First-principles data

Calculations on monoclinic AgMoO₂(PO₄) (space group C2) with r2SCAN yield a ΔHf of -1.9 eV atom⁻¹. With HSE06, we obtain for monoclinic Cu₂SiSe₃ (space group Cc) a ΔHf of -0.4 eV atom⁻¹. Calculations on HoRh3O6 (space group C2/m) with r2SCAN yield a ΔHf of -1.6 eV atom⁻¹. When Al4C3 (R-3m) is measured, the formation enthalpy is -209 kJ/mol (298 K). Calculations on rhombohedral aluminum carbide (space group R3̄m) with r2SCAN+rVV10 yield a ΔHf of -0.2 eV atom⁻¹. With r2SCAN+rVV10, we obtain for SrSn2F6 (space group Cmcm) a ΔHf of -3.0 eV atom⁻¹. With r2SCAN, we obtain for rhombohedral Pd₁₅P₂ (space group R3̄) a ΔHf of -0.3 eV atom⁻¹. With r2SCAN, we obtain for tetragonal Sc₅Tl₃ (space group I4/mcm) a ΔHf of -0.3 eV atom⁻¹. With r2SCAN, we obtain for orthorhombic KGaSnO₄ (space group Pmc2₁) a ΔHf of -1.9 eV atom⁻¹. In the lab, BiPO4 (monoclinic, P21/c) shows a formation enthalpy of -1173 kJ/mol, or -2.026 eV/atom. With r2SCAN, we obtain for tetragonal bismuth phosphate (space group I4₁/a) a ΔHf of -2.0 eV atom⁻¹. Calculations on rhombohedral Hf₂Re₃Co (space group R3̄m) with r2SCAN yield a ΔHf of -0.4 eV atom⁻¹. Calculations on cubic Mg₂RhH₆ (space group Fm3̄m) with r2SCAN yield a ΔHf of -0.3 eV atom⁻¹. Calculations on orthorhombic TlSnBr₂F (space group Imm2) with r2SCAN+rVV10 yield a ΔHf of -1.3 eV atom⁻¹. With r2SCAN, we obtain for Ti₂AuC MAX phase a ΔHf of -0.7 eV atom⁻¹. With r2SCAN, we obtain for orthorhombic Ir₂Te₃ (space group Pbcn) a ΔHf of -0.3 eV atom⁻¹. With r2SCAN, we obtain for monoclinic LiAuAs₂I₈ (space group C2) a ΔHf of -0.4 eV atom⁻¹. With r2SCAN+rVV10, we obtain for rhombohedral KCuH₂ (space group R3̄m) a ΔHf of 0.0 eV atom⁻¹. Calculations on cubic Li₂CuP (space group F4̄3m) with r2SCAN+rVV10 yield a ΔHf of -0.6 eV atom⁻¹. Calculations on GaAlF4 (space group P4/mmm) with r2SCAN+rVV10 yield a ΔHf of -3.1 eV atom⁻¹. Calculations on cubic Sr₂OsH₆ (space group Fm3̄m) with r2SCAN+rVV10 yield a ΔHf of -0.7 eV atom⁻¹. With r2SCAN+rVV10, we obtain for trigonal PoSe₂ (space group P3̄m1) a ΔHf of -0.1 eV atom⁻¹. With r2SCAN+rVV10, we obtain for hexagonal Lu₈Te (space group P6̄2m) a ΔHf of -0.3 eV atom⁻¹. With r2SCAN+rVV10, we obtain for CsRb2K2F5 (space group Immm) a ΔHf of -2.9 eV atom⁻¹. With r2SCAN+rVV10, we obtain for rhombohedral Bi₂GeSe₄ (space group R3̄m) a ΔHf of -0.4 eV atom⁻¹. Calculations on tetragonal SrCu₂Ga₂ (space group I4/mmm) with r2SCAN yield a ΔHf of -0.3 eV atom⁻¹.